| Formula | Symmetry | System | Theory | Remark | Substitution energy [eV] |
|---|---|---|---|---|---|
| B2 GaCo | - | substitutional Pd impurity at the Co site (Pd_{Co}), substitution level 1/16 | r2SCAN | doubtful: the cells may be in different spin or electronic states, so their differences needn't come from the stated change | -0.87 |
| In2Si2O7 | C2/m | Pb substituting for In, 1 in 6 | PET-OMat-S (machine-learned potential) | - | 2.04 |
| BaCo2N2 | I4/mcm | B substituting for N, 1 in 12 | PBEsol | - | 1.73 |
| Nb3Al2C | P4132 | Re substituting for Nb, 1 in 12 | PET-OMat-S (machine-learned potential) | - | 0.96 |
| Ga3K | F222, orthorhombic | substitutional Sn impurity at the Ga site (Sn_{Ga}) (5-fold site), substitution level 1/18 | HSE06 | doubtful: it includes the strain energy of another functional's geometry | 0.65 |
| Bi2SnHg | Fm-3m, cubic | substitutional Ga impurity at the Sn site (Ga_{Sn}), substitution level 1/8 | LDA | doubtful | -0.13 |
| Pt3FeY2Ge4 | P-4m2, tetragonal | substitutional Ir impurity at the Pt site (Ir_{Pt}) (4-fold site), substitution level 1/12 | r2SCAN | - | 0.19 |
| PdSc6Si2 | P31m, trigonal | substitutional Bi impurity at the Si site (Bi_{Si}), substitution level 1/6 | HSE06 | doubtful: the cells may differ in a second way, such as a distortion that only some of them made, so their differences needn't come from the stated change | -0.23 |